amorphous SiO$_{2}$ film surface with an areal OH density of 4.1/nm², reaction O-H* + MoO2Cl2 → O-MoO2Cl* + HCl at a full inhibitor layer of acetic acid (bound by AcOH + OH* → C2H3O2* + H2O; 3.4 per nm²), 10 Pa gas pressure, 1.45 nm² cell; transition-state theory on r²SCAN+rVV10 (remark: not checked against measurements; one patch of a glass that a learned potential made; the slab has a lower form; with estimated vibrations); log₁₀ of the net reaction rate per surface site (s⁻¹) at 250 °C, side reactions ignored: -5.9; log₁₀ of the net reaction rate per surface site (s⁻¹) at 400 °C, side reactions ignored: -4.8; log₁₀ of the net reaction rate per surface site (s⁻¹) at 550 °C, side reactions ignored: -4.0